Computed values

| Formula | Space group | Method | Remark | Result |
|---|---|---|---|---|
| BiAcLi<sub>2</sub>RbSb | C2/m, #12 | r2SCAN+D3(BJ) | doubtful | effective mass of electrons 0.59 m0 |
| Ta7Se12 | C2/m | r2SCAN+SOC | - | DOS near E<sub>F</sub> (about ±0.4 eV) 0.448 states/eV per atom |